Calculated properties

compound	space group	theory	mean atomic volume [Å³/atom]
tetragonal Sc3P2Se	I4/mmm	DFT-r2SCAN	19.2